Computed values

## zinc-blende GeSi (F-43m), Pt on Si's site, ordered model, neutral
DFT-PBEsol results
remark: rough, as its electronic state depends on the k-points; rough, as an atom is too loosely held to be harmonic; the force constants are rough
on-site force constant of Pt along the softest direction: 11.9 eV/Å²
intermediate principal on-site spring constant k_mid of platinum: 11.9 eV/Å²
on-site force constant of Pt along the stiffest direction: 17.1 eV/Å²

## zinc-blende InP (F-43m), Pt on In's site, charge -1
DFT-r2SCAN results
remark: rough, as its electronic state depends on the k-points
on-site force constant of Pt along the softest direction: 6.3 eV/Å²
intermediate principal on-site spring constant k_mid of platinum: 11.5 eV/Å²
on-site force constant of Pt along the stiffest direction: 11.5 eV/Å²

## MgO (Fm-3m), Pt on Mg's site, charge +2
DFT-r2SCAN results
direction-independent on-site spring constant k of platinum: 43.9 eV/Å²

## α-Al2O3 (R-3c), Pt on Al's site, charge +1
DFT-r2SCAN results
on-site force constant of Pt along the softest direction: 49.3 eV/Å²
intermediate principal on-site spring constant k_mid of platinum: 53.8 eV/Å²
on-site force constant of Pt along the stiffest direction: 53.8 eV/Å²